{"compound": "Al₂BO₁₂P₃", "space_group": "C2, no. 5", "method": "DFT-r2SCAN", "ρ_calc [g/cm³]": 2.10, "E_coh [eV per atom]": 5.90}